DFT results

Within AM05, a neutral interstitial hydrogen atom (H_i) in tetragonal Zr2TaC2N (space group I4/mmm, tetragonal) (calculated in a cell of 30 atoms) is found to have a density of states within about 0.4 eV of the Fermi level of 0.268 states/eV per atom.
Within DFT (PBEsol), the (11-20) surface of MnZnTe2 (space group R3m) (4.3 Å film) (remark: not the ground state) is found to have a largest spin moment on one atom of 4.268 μB.